HSE06 hybrid DFT predicts that Be3SSe3Zn (Pmn21, #31) has a calculated VBM–CBM gap of 3.9 eV. Experiment gives IrLaSi (P213) a band gap of 0 eV (IrLaSi (ZrOS) type, a metal, no gap). r2SCAN meta-GGA predicts that IrLaSi (P213, #198) has a calculated VBM–CBM gap of 0.0 eV.